Simulation summary

1. gaseous RuI3, 10 Pa in N2 carrier gas at 100 Pa: unimolecular rate theory on r²SCAN-D4//PBE0-D3(BJ) (remark: the same calculation in ωB97M-V missed its lab check on main-group rates; spin-orbit coupling is treated only roughly) log10 of the upper limit to the total single-step unimolecular decomposition rate in s⁻¹ at 100 °C -13.4, log10 of the upper limit to the total single-step unimolecular decomposition rate in s⁻¹ at 200 °C -8.2, log10 of the upper limit to the total single-step unimolecular decomposition rate in s⁻¹ at 300 °C -4.9, log10 of the upper limit to the total single-step unimolecular decomposition rate in s⁻¹ at 400 °C -2.6, lower-limit temperature for total one-step unimolecular decomposition at 0.01 s⁻¹ 435 °C
2. gaseous WOF4, 10 Pa in N2 carrier gas at 100 Pa: unimolecular rate theory on ωB97M(2)//PBE0-D3(BJ) (remark: the same calculation in ωB97M-V missed its lab check on main-group rates) log10 of the upper limit to the total single-step unimolecular decomposition rate in s⁻¹ at 100 °C -56.5, log10 of the upper limit to the total single-step unimolecular decomposition rate in s⁻¹ at 200 °C -40.7, log10 of the upper limit to the total single-step unimolecular decomposition rate in s⁻¹ at 300 °C -30.4, log10 of the upper limit to the total single-step unimolecular decomposition rate in s⁻¹ at 400 °C -23.2
3. gaseous CH3Cl, 10 Pa in 100 Pa of N2: unimolecular rate theory on PBE0-D3(BJ) (remark: the same calculation in ωB97M-V missed its lab check on main-group rates) log10 of the upper limit to the total single-step unimolecular decomposition rate in s⁻¹ at 100 °C -35.5, log10 of the upper limit to the total single-step unimolecular decomposition rate in s⁻¹ at 200 °C -25.4, log10 of the upper limit to the total single-step unimolecular decomposition rate in s⁻¹ at 300 °C -18.8, log10 of the upper limit to the total single-step unimolecular decomposition rate in s⁻¹ at 400 °C -14.2
4. gaseous Ni(tmeda)Cl2, 10 Pa in 100 Pa of N2, tmeda: tetramethylethylenediamine: unimolecular rate theory on PBE0-D3(BJ) (remark: the same calculation in ωB97M-V missed its lab check on main-group rates) log10 of the upper limit to the total single-step unimolecular decomposition rate in s⁻¹ at 100 °C -12.3, log10 of the upper limit to the total single-step unimolecular decomposition rate in s⁻¹ at 200 °C -5.7, log10 of the upper limit to the total single-step unimolecular decomposition rate in s⁻¹ at 300 °C -1.5, log10 of the upper limit to the total single-step unimolecular decomposition rate in s⁻¹ at 400 °C 1.4, lower-limit temperature for total one-step unimolecular decomposition at 0.01 s⁻¹ 285 °C
5. gaseous IrF5, 10 Pa in N2 carrier gas at 100 Pa: unimolecular rate theory on ωB97M-V//PBE0-D3(BJ) (remark: this method missed its lab check on main-group rates) log10 of the upper limit to the total single-step unimolecular decomposition rate in s⁻¹ at 100 °C -7.9, log10 of the upper limit to the total single-step unimolecular decomposition rate in s⁻¹ at 200 °C -3.3, log10 of the upper limit to the total single-step unimolecular decomposition rate in s⁻¹ at 300 °C -0.5, log10 of the upper limit to the total single-step unimolecular decomposition rate in s⁻¹ at 400 °C 1.3, lower-limit temperature for total one-step unimolecular decomposition at 0.01 s⁻¹ 240 °C
6. gaseous MoO3, 10 Pa in N2 carrier gas at 100 Pa: unimolecular rate theory on ωB97M(2)//PBE0-D3(BJ) (remark: the same calculation in ωB97M-V missed its lab check on main-group rates) log10 of the upper limit to the total single-step unimolecular decomposition rate in s⁻¹ at 100 °C -67.7, log10 of the upper limit to the total single-step unimolecular decomposition rate in s⁻¹ at 200 °C -50.6, log10 of the upper limit to the total single-step unimolecular decomposition rate in s⁻¹ at 300 °C -39.5, log10 of the upper limit to the total single-step unimolecular decomposition rate in s⁻¹ at 400 °C -31.8
7. gaseous (CH3)3CNH2, 10 Pa in N2 carrier gas at 100 Pa: unimolecular rate theory on ωB97M(2)//PBE0-D3(BJ) (remark: the same calculation in ωB97M-V missed its lab check on main-group rates) log10 of the upper limit to the total single-step unimolecular decomposition rate in s⁻¹ at 100 °C -27.5, log10 of the upper limit to the total single-step unimolecular decomposition rate in s⁻¹ at 200 °C -18.6, log10 of the upper limit to the total single-step unimolecular decomposition rate in s⁻¹ at 300 °C -12.3, log10 of the upper limit to the total single-step unimolecular decomposition rate in s⁻¹ at 400 °C -7.6, lower-limit temperature for total one-step unimolecular decomposition at 0.01 s⁻¹ 575 °C
8. gaseous MoOBr, 10 Pa in 100 Pa of N2: unimolecular rate theory on r²SCAN-D4//PBE0-D3(BJ) (remark: the same calculation in ωB97M-V missed its lab check on main-group rates) log10 of the upper limit to the total single-step unimolecular decomposition rate in s⁻¹ at 100 °C -46.0, log10 of the upper limit to the total single-step unimolecular decomposition rate in s⁻¹ at 200 °C -34.3, log10 of the upper limit to the total single-step unimolecular decomposition rate in s⁻¹ at 300 °C -26.7, log10 of the upper limit to the total single-step unimolecular decomposition rate in s⁻¹ at 400 °C -21.3
9. gaseous RuOF2, 10 Pa in N2 carrier gas at 100 Pa: unimolecular rate theory on r²SCAN-D4//PBE0-D3(BJ) (remark: the same calculation in ωB97M-V missed its lab check on main-group rates; the fastest channel needs a change of spin, so may be far slower; a ground state's spin is unsure; spin-orbit coupling is treated only roughly) log10 of the upper limit to the total single-step unimolecular decomposition rate in s⁻¹ at 100 °C -47.3, log10 of the upper limit to the total single-step unimolecular decomposition rate in s⁻¹ at 200 °C -34.5, log10 of the upper limit to the total single-step unimolecular decomposition rate in s⁻¹ at 300 °C -26.3, log10 of the upper limit to the total single-step unimolecular decomposition rate in s⁻¹ at 400 °C -20.6
10. gaseous CH3N(CH3)CH2CH2NCH2, 10 Pa in 100 Pa of N2: unimolecular rate theory on r²SCAN-D4//PBE0-D3(BJ) (remark: the same calculation in ωB97M-V missed its lab check on main-group rates; faster routes may be missing) log10 of the upper limit to the total single-step unimolecular decomposition rate in s⁻¹ at 100 °C -14.0, log10 of the upper limit to the total single-step unimolecular decomposition rate in s⁻¹ at 200 °C -6.8, log10 of the upper limit to the total single-step unimolecular decomposition rate in s⁻¹ at 300 °C -2.1, log10 of the upper limit to the total single-step unimolecular decomposition rate in s⁻¹ at 400 °C 1.2, lower-limit temperature for total one-step unimolecular decomposition at 0.01 s⁻¹ 300 °C
11. gaseous Ru(EtCp)(dmpd), 10 Pa in 100 Pa of N2, dmpd: 2,4-dimethylpentadienyl: unimolecular rate theory on r²SCAN-D4//PBE0-D3(BJ) (remark: the same calculation in ωB97M-V missed its lab check on main-group rates) log10 of the upper limit to the total single-step unimolecular decomposition rate in s⁻¹ at 100 °C -22.2, log10 of the upper limit to the total single-step unimolecular decomposition rate in s⁻¹ at 200 °C -13.4, log10 of the upper limit to the total single-step unimolecular decomposition rate in s⁻¹ at 300 °C -7.6, log10 of the upper limit to the total single-step unimolecular decomposition rate in s⁻¹ at 400 °C -3.6, lower-limit temperature for total one-step unimolecular decomposition at 0.01 s⁻¹ 450 °C
12. gaseous WO2I, 10 Pa in 100 Pa of N2: unimolecular rate theory on PBE0-D3(BJ) (remark: the same calculation in ωB97M-V missed its lab check on main-group rates) log10 of the upper limit to the total single-step unimolecular decomposition rate in s⁻¹ at 100 °C -33.7, log10 of the upper limit to the total single-step unimolecular decomposition rate in s⁻¹ at 200 °C -24.0, log10 of the upper limit to the total single-step unimolecular decomposition rate in s⁻¹ at 300 °C -17.8, log10 of the upper limit to the total single-step unimolecular decomposition rate in s⁻¹ at 400 °C -13.4